* a-Zr0.7Hf0.3O1.22N0.52/4H-SiC heterojunction: r2SCAN with hybrid band edges (remark: a learned potential made the glass) hole injection barrier 1.01 eV
* Zn3Ir on top of a-SiO2: r2SCAN with HSE06 band edges (remark: a learned potential made the glass; doubtful) p-type Schottky barrier 5.452 eV
* Nb3Zr on top of a-SiO2: r2SCAN with HSE06 band edges (remark: a learned potential made the glass; doubtful) p-type Schottky barrier 5.572 eV
* In3Ni on top of a-ZrO2: r2SCAN with HSE06 band edges (remark: a learned potential made the glass; doubtful) p-type Schottky barrier 3.96 eV
* CoMo on top of a-ZrO2: r2SCAN with HSE06 band edges (remark: a learned potential made the glass; doubtful) p-type Schottky barrier 3.785 eV
* crystalline TiZrN2 on top of a-ZrO2, interfacial oxygen 4.5 nm⁻²: r2SCAN with HSE06 band edges (remark: a learned potential made the glass; doubtful) p-type Schottky barrier 3.394 eV
* Mn3Lu on top of a-Al2O3: r2SCAN with HSE06 band edges (remark: a learned potential made the glass; doubtful) p-type Schottky barrier 4.783 eV
* Cu on amorphous ZrO2: r2SCAN with HSE06 band edges (remark: a learned potential made the glass; doubtful) p-type Schottky barrier 3.838 eV
* Ta3Re on top of a-Al2O3: r2SCAN with HSE06 band edges (remark: a learned potential made the glass; doubtful) p-type Schottky barrier 4.441 eV
* V on top of a-Al2O3: r2SCAN with HSE06 band edges (remark: a learned potential made the glass; doubtful) p-type Schottky barrier 4.568 eV
* amorphous Dy0.7Si0.3O1.65 on 4H-SiC: r2SCAN with hybrid band edges (remark: a learned potential made the glass; 4f levels left out) hole injection barrier 2.396 eV
* amorphous Zn0.7Zr0.3O0.79N0.34 on GaN: r2SCAN with hybrid band edges (remark: a learned potential made the glass) hole injection barrier 0.011 eV
* a-Y0.6Si0.4O1.24N0.31/4H-SiC heterojunction: r2SCAN with hybrid band edges (remark: a learned potential made the glass) hole injection barrier 1.353 eV
* crystalline Cr on amorphous HfSiO4 with 7 O/nm² between them: r2SCAN with HSE06 band edges (remark: a learned potential made the glass; doubtful) p-type Schottky barrier 3.754 eV